Ba(La) in LaYO3 (lanthanum yttrium oxide) in P-6m2 (1 in every 6 substituted) was studied in PBEsol, where its substitutional energy equals 3.97 eV.